Computed values

[hybrid DFT (HSE06)] TiMn2O6 (P-31m, #162): calculated band gap = 2.97 eV
[hybrid DFT (HSE06)] Nb2AsO6F (Imma, #74): calculated band gap = 2.90 eV
[r²SCAN+rVV10] Nb3In2Se4S2 (P-6m2, #187): calculated band gap = 0.00 eV
[DFT (r2SCAN)] Nb2NaO4 (Pbcm, #57): calculated band gap = 0.00 eV
[hybrid DFT (HSE06)] Al2Ag2Te3Se (C2, #5): calculated band gap = 2.07 eV
[HSEsol] TaIBr4 (P-1, #2): calculated band gap = 2.52 eV
[r²SCAN+rVV10] SrYGa3O7 (Cmm2): calculated band gap = 3.86 eV
[hybrid DFT (HSE06)] InAsSe (C2/m, #12): calculated band gap = 0.74 eV
[DD-r²SCANH] Al5Sc3O12 (Ia-3d, #230): calculated band gap = 7.16 eV
[hybrid DFT (HSE06)] RbAgPS3 (C2/m): calculated band gap = 2.83 eV
[hybrid DFT (HSE06)] BiGd2I2 (P-3m1, #164): calculated band gap = 0.00 eV
[DFT-PBEsol] HgLa2C2 (I4/mmm, #139): calculated band gap = 0.00 eV